First-principles data

[HSE06+D3] tetragonal BCl (space group P4_2/nmc), at 2 GPa: calculated minimum direct energy gap = 4.165 eV
[BLYP] rhombohedral PbGeSi8 (space group R3m) (remark: doubtful: it includes the strain energy of another functional's geometry): formation energy per atom = 0.19 eV atom⁻¹
[DFT-PBEsol] YNiZnSi2 (space group I-4m2) (remark: without LO-TO splitting): top zone-centre optical mode = 456 cm⁻¹
[BLYP] monoclinic CdSnAsSb (space group Cm): calculated band gap Eg = 0.00 eV